DFT results

Calculations on Li2Ca7TlN2 (Cmmm) with r2SCAN meta-GGA yield an imaginary part of the interband dielectric function at 3 eV of 4.4 and an imaginary part of the interband dielectric function at 5 eV of 3.4.